Simulation summary

According to transition-state theory on rev-vdW-DF2//r2SCAN+rVV10 (no better than guessing on published processes), the initial uptake of bis(2,4-dimethylpentadienyl)ruthenium with no inhibitor on amorphous MoO3 slab model of molybdenum native oxide with 4.1 OH/nm² compared to an amorphous SiO2 slab with 4.1 OH/nm² (precursor pressure at the surface 10 Pa) (remark: this method missed its lab check on sticking probabilities; first steps on ideal surfaces, not a film's selectivity; one patch of a glass that a learned potential made; the slab has a lower form; this approach missed its lab check on selectivity; uptake on SiO2 is rough; uptake on oxidised Mo is rough) has a log10 of the uptake rate on oxidised Mo over that on SiO2 at 150 °C of -0.9, a log10 of the uptake rate on oxidised Mo over that on SiO2 at 250 °C of -1.8 and a log10 of the uptake rate on oxidised Mo over that on SiO2 at 350 °C of -2.1. At the PBEsol ΔSCF on r2SCAN+rVV10 geometries level, an N atom (bonded to 2 C and Ti, and to Ga of the surface) of intact adsorbed Ti(NMe2)4 on amorphous InGaZnO4 with a surface OH density of 6.9 nm⁻² (adsorbed at an areal density of 0.86/nm²) (remark: its lab check passed, but had no case like this; one small patch, and a learned potential made the glass; the surface is metastable, as it has a lower form) shows an E_B(N 1s) (adsorbate-free surface E_vac = 0, calibrated to one experimental line) of 403.36 eV. According to rev-vdW-DF2, Ag in place of one Ta atom 4.6 Å below the Ta(110) surface has a perpendicular height of silver measured from the outermost atoms of the clean surface of -4.58 Å, an off-centre displacement of the silver atom of 0.00 Å, a nearest-neighbor Ag–Ta distance of 2.91 Å, an AIM atomic charge q_Ag of -0.94 e and a largest atomic displacement in the host lattice of 0.05 Å. At the rev-vdW-DF2//r2SCAN+rVV10 level, the reaction LaI* + 2 F* → La vacancy + LaF2I(g) at a top La atom (originally bonded to 9 F) on LaF3(0001) slab (1.33 nm² supercell) (remark: not checked against measurements) shows an etch product desorption energy of 5.46 eV. According to harmonic transition-state theory on r2SCAN+rVV10//rev-vdW-DF2, the decomposition of SiH4* into SiH3* and H* over Si-terminated C54 TiSi2(111) with CH3CH(CH3)O preadsorbed at 4.4 × 10¹⁴ cm⁻² (supercell area of 1.36 nm²) (remark: the same calculation in rev-vdW-DF2 missed its lab check on clean surfaces' barriers; the surface itself rearranges; an adsorbed state may be short-lived; the layer has a lower arrangement that the search missed; counts from the reactant's rearranged layer; the top may be too high, as its layer is in a higher form than the reactant's; the search may have missed a lower arrangement of the layer) has a 300 °C reverse rate constant per site at unit coverages, log10(k/s⁻¹) of 7.1. According to r2SCAN+rVV10//rev-vdW-DF2, the decomposition of adsorbed Ti(CH3CH(CH3)O) to an adsorbed Ti atom and adsorbed CH3CH(CH3)O on the Al-terminated (110) surface of Al3Ti (remark: this method puts whole depositions too far uphill) has a reaction energy with each species adsorbed separately of 0.70 eV. At the rev-vdW-DF2 level, C2H5 adsorbed on the Al/Co-terminated CoAl(110) surface (remark: this method missed its lab check) shows an E_form using CH4 gas and H2 gas as references of 0.94 eV. At the PBE0-D3(BJ)//ωB97X-D3(BJ) level, the gas-phase dissociative ionization e⁻ + PhNMe2 → C7H8N⁺ (SMILES C[N]c1ccccc1) + CH3 + 2 e⁻ (parent molecule: N,N-dimethylaniline) shows a thermochemical threshold at 0 K of 10.56 eV.